DFT results

Q: What does PBEsol give for NpAlGa (P6/mmm) (P6/mmm order with 40% unlike pairs)?
A: The net spin moment is 1.19 μB per atom.

Task: estimate the PBEsol result for Y2CoReCSi2 (Cm).
Answer: cell volume per atom 15.9 Å³/atom

Q: What does vdW-DF2 give for BeSnPAs (Cc) (remark: doubtful)?
A: The electron band mass is 0.33 m_e.

Q: What does LMBJ give for Zn4SSe3 (Amm2) (-1.5% uniaxial strain along [010], other dimensions held)?
A: The electron band mass is 0.22 m_e.

Q: What does MACE-MPA-0 (machine-learned potential) give for ScCuSO (R3m)?
A: The C44 is 12.91 GPa and the Poisson's ratio (Voigt–Reuss–Hill average) is 0.345.

Q: What does MS-PBEl give for CrPt5 (Pm) (+2.4% uniaxial strain along [010])?
A: The density of states within about 0.4 eV of the Fermi energy is 1.058 states/eV per atom and the largest atomic spin magnetic moment is 2.890 μB.

Q: What does PBEsol give for KNdO2 (R-3m)?
A: The density of states within about 0.2 eV of the Fermi energy is 1.113 states/eV per atom, the average v_F is 0.872 10⁵ m/s, the spin polarization around the Fermi energy is 100 % and the largest atomic spin magnetic moment is 2.840 μB.

Task: estimate the r2SCAN+D3(BJ) result for B5H9 (I4mm).
Answer: median optical transition energy 10.12 eV